Computed values

r²SCAN+rVV10 run on clean (111) surface of aluminum, surface Al atom (bonded to 9 Al, and to Cl of the adsorbate; 0.1 Å above the adsorbate-free surface's top heavy atom) beside reacted Si2Cl6 (split into Cl5Si2 (on Al) and Cl (on Al)), adsorbed at an areal density of 0.91/nm² (remark: other products may be lower) finished: min. Al-Al bond distance = 2.79 Å, longest Al-Al bond distance = 2.92 Å, substrate–adsorbate bond distance d(Al–Cl) = 2.61 Å